NaSbF6 (space group R-3); DFT-PBEsol (remark: without LO-TO splitting); top zone-centre optical mode: 641 cm-1
Lu2BaO4 (space group Cmcm); HSE12s (remark: without LO-TO splitting); top zone-centre optical mode: 609 cm-1
Mo8W (space group I4/mmm), +3.6% equibiaxial strain in (100); EAM (force field) (remark: without LO-TO splitting); top zone-centre optical mode: 233 cm-1
TaAgPtZn (space group I-4m2), on the lattice of TaRhPtZn; DFT-PBEsol (remark: without LO-TO splitting); top zone-centre optical mode: 213 cm-1
Ga3NPAs (space group Imm2), in the unit cell of Al3NPAs; PET-OMAD-S (machine-learned potential) (remark: without LO-TO splitting); top zone-centre optical mode: 463 cm-1
CaRh2TlPb (space group I4mm), at 5 GPa; DFT-PBEsol (remark: without LO-TO splitting); top zone-centre optical mode: 208 cm-1
Au3Pt (space group C2/m); HISS (remark: without LO-TO splitting); top zone-centre optical mode: 162 cm-1
Se4O9 (space group R-3), -1% equibiaxial strain in (0001); r2SCAN+D3(BJ) (remark: without LO-TO splitting); top zone-centre optical mode: 831 cm-1